DFT results

formula & case & functional & remark & result \\
\hline
amorphous Si3N4 surface terminated with 4.3 NH2 and 4.3 NH per nm² & etch step (*N)SiF3 + HF(g) → *NH + SiF4(g) (HF breaking the last Si-N back bond, with a neighbouring group of the surface as the proton's relay; once the site has reacted with 2 HF), initial coordination shell of the reacting Si: 3 F at 1.57, 1.58 and 1.59 Å plus 1 N at 1.68 Å, scissile bond 1.68 Å, supercell area 1.16 nm² & r2SCAN+rVV10 & its edge-sharing tetrahedra may be unusually reactive; one patch of a glass that a learned potential made; one site of one small amorphous model; the reference surface relaxed to a lower form; the surface is metastable, as it has a lower form & highest occupied orbital energy ε_HOMO of the slab relative to E_vac (post-step, any volatile product removed) -4.65 eV; lowest unoccupied energy level of the slab relative to vacuum after the reaction step and removal of any gaseous product -0.75 eV; outward dipole difference per cell, μ_final − μ_initial, between the surfaces after and before the step, with any gaseous product desorbed 0.28 e Å \\
bare (1-102)-oriented α-Al2O3 surface & etch step *AlCl2 + HCl(g) → *AlCl2-Cl + H (on 1 Cl) (HCl splitting its H-Cl bond; once the site has reacted with 2 HCl), 1.22 nm² slab model & r2SCAN+rVV10 & - & highest occupied level of the slab relative to the vacuum level before reaction -6.93 eV; E_LUMO − E_vac of the slab before reaction -2.11 eV; out-of-plane dipole change per cell at the transition state (relative to the surface before reaction, positive outwards) -0.11 e Å \\
(101) surface of α-cristobalite SiO2 with a single-silanol density of 4.9 nm⁻² & etch step (*NH)SiF2(CH3) + HF(g) + NH3(g) → *NH2 + NH3(g) + SiF3(CH3)(g) (HF breaking the last Si-N back bond, with NH3 as the proton's relay), 1.63 nm² slab model & r2SCAN+rVV10 & - & highest occupied level of the slab relative to the vacuum level before reaction -7.23 eV; E_LUMO − E_vac of the slab before reaction -1.21 eV; highest occupied orbital energy ε_HOMO of the slab relative to E_vac (post-step, any volatile product removed) -6.64 eV; lowest unoccupied energy level of the slab relative to vacuum after the reaction step and removal of any gaseous product -1.34 eV \\
Si(100)-(2×1), with one Cl on each dimer atom & etch step (*Si)2(*SiCl)CCl → the surface without it + CCl2(g) (CCl2 leaving, with its neighbour's Cl; C in place of the reacting Si atom), 1.18 nm² cell & r2SCAN+rVV10 & for the first to leave a perfect terrace; its k-points omit Γ, so the gap may be too wide; other bonds change too & highest occupied orbital energy ε_HOMO of the slab relative to E_vac (post-step, any volatile product removed) -6.03 eV; lowest unoccupied energy level of the slab relative to vacuum after the reaction step and removal of any gaseous product -5.28 eV \\
(0001)-oriented 4H-SiC in which every outermost silicon atom carries one hydrogen atom & etch step (*C)3Si• + NF3(g) → (*C)3SiF + NF2(g) (the dangling bond taking F from NF3), 0.98 nm² slab model & r2SCAN+rVV10 & on the hexagonally stacked one of this polytype's two terraces & highest occupied level of the slab relative to the vacuum level before reaction -5.37 eV; E_LUMO − E_vac of the slab before reaction -3.63 eV; out-of-plane dipole change per cell at the transition state (relative to the surface before reaction, positive outwards) 0.00 e Å \\